HSE06 run on CuAl4GaO8 (space group R3m, #160) (remark: doubtful) finished: hole mass (harmonic mean over directions) = 5.739 m_e
r2SCAN+rVV10 run on ZnPb3O4 (space group Pmm2) (remark: doubtful) finished: hole mass (harmonic mean over directions) = 1.421 m_e
rVV10 run on BiSnSbTe4 (space group R3m, #160) (remark: doubtful: the gap is so narrow that the bands may be inverted) finished: hole mass (harmonic mean over directions) = 0.075 m_e
SCAN run on TiSiO4 (space group F-43m, #216) (remark: doubtful) finished: hole mass (harmonic mean over directions) = 1.646 m_e